{"compound": "diffusion of the Si vacancy along the coincidence interface of tetragonal MoSi2(110) with Ti(0001)", "system": "matched at 4:9 surface cells, rotated by 0.1°, Ti strained by 2.8% and 2.5%", "method": "RPBE", "remark": "the same calculation in r2SCAN missed its lab check; an idealized interface", "segregation energy from the same defect in bulk MoSi2 (negative if bound) [eV]": -1.62}
{"compound": "diffusion of the Mo self-interstitial along the coincidence interface of tetragonal MoSi2(110) with two sheets of graphene", "system": "matched at 4:13 surface cells, rotated by 13.9°, graphene strained by 2.1% and 1.8%", "method": "r2SCAN+rVV10", "remark": "the same calculation in r2SCAN missed its lab check; an idealized interface", "segregation energy from the same defect in bulk MoSi2 (negative if bound) [eV]": -7.14}
{"compound": "diffusion of the Si vacancy along the coincidence interface of tetragonal MoSi2(110) with bcc Ta(110)", "system": "3:7 coincidence cell, rotation angle 24.7°, Ta strained by 1.4% and -3.1%", "method": "r2SCAN", "remark": "this method missed its lab check; an idealized interface", "segregation energy from the same defect in bulk MoSi2 (negative if bound) [eV]": -0.71}
{"compound": "diffusion of the Si vacancy along the coincidence interface of tetragonal MoSi2(110) with Ti-terminated TiN(111)", "system": "matched at 4:9 surface cells, rotated by 0.1°, TiN strained by 0.9% and 0.6%", "method": "PBEsol", "remark": "the same calculation in r2SCAN missed its lab check; an idealized interface", "segregation energy from the same defect in bulk MoSi2 (negative if bound) [eV]": -1.35}